compound  symmetry  theory  result
LiY3O3N  Pm-3m, #221  r2SCAN, from the optical spectrum  free-carrier plasma energy 4.44 eV
PbBiMnO4  P2_1/c, #14  r2SCAN+U  D_calc 7.86 g/cc
LiCd2InSb4  Pc, #7  r2SCAN  net magnetic moment μ 0.0 μB per atom
RbMoO3  Pm-3m, #221  r2SCAN  smallest eigenvalue of the plasma frequency tensor 4.95 eV; intermediate-to-maximum principal plasma frequency ratio 1; solar absorptivity of a planar surface 40 %; light transmittance τv of a layer of thickness 10 nm under daylight illumination 97 %; plasmonic figure of merit −ε′/ε″ at 633 nm 1.73; reflectance R at λ = 633 nm 59 %